First-principles data

According to GGA-PBEsol, SnRbCsF6 [P-3m1] (P-3m1 order with 0% unlike pairs) has a cell volume per atom of 18.0 A^3/atom. At the GGA-PBEsol level, a free-standing 2D crystal of ScSbSe2Te (remark: without LO-TO splitting) shows a maximum zone-center phonon frequency (no LO-TO splitting) of 261 1/cm.